dehydrated surface of amorphous SiO2 bearing strained, exposed Si centers and 1.4 free OH groups per square nanometer, reaction Si2H6 → SiH2(SiH3)* + H* (opening one of the surface's Si-O bonds), 1.45 nm² cell by r²SCAN+rVV10 (remark: one patch of a glass that a learned potential made; the slab has a lower form) → final-state (FS) bond length of the new Si–O bond 1.66 angstrom, final-state (FS) bond length of the new H–Si bond 1.45 angstrom
dimer-reconstructed Si(100)-(2×1) surface with each dimer atom capped by one H, etch step (*Si)2(*SiH)SiH + MeOH(g) → (*Si)2(*SiH)Si(OCH3) + H2(g) (MeOH replacing H), 1.18 nm² cell by r²SCAN+rVV10 → d_Si-O (new bond, product) 1.65 angstrom
(0001) face of beta-Si3N4 carrying 6.0 NH2 and 6.0 NH groups per square nanometer, etch step (*N)2(*NH)SiF + H2O(g) → (*N)2SiF(OH)···*NH2 (H2O adding across the Si-N back bond (to *NH); biaxially strained by +2%), 1.56 nm² cell by r²SCAN+rVV10 → equilibrium length of the product's new Si-O bond 1.73 angstrom, equilibrium length of the product's new N-H bond 1.02 angstrom
a-Al2O3 slab with 7.2 surface OH per nm², reaction SiH3(nBu) → SiH2(nBu)* + H* (SiH3(nBu) = butylsilane), 1.11 nm² cell by r²SCAN+rVV10 (remark: one patch of a glass that a learned potential made; the product is barely a minimum; the slab has a lower form) → final-state (FS) bond length of the new Si–O bond 1.73 angstrom, final-state (FS) bond length of the new H–Al bond 1.58 angstrom
amorphous InGaZnO4 with an areal OH density of 6.9 groups/nm², reaction O-SiHCl2* + H2O → O-SiHCl(OH)* + HCl (co-reactant's ligand exchange; following O-H* + SiHCl3 → O-SiHCl2* + HCl; the grafted Si is bonded to one O of the surface), 1.16 nm² cell by r²SCAN+rVV10 (remark: one patch of a glass that a learned potential made) → formed Si-O bond length in the final state (FS) 1.65 angstrom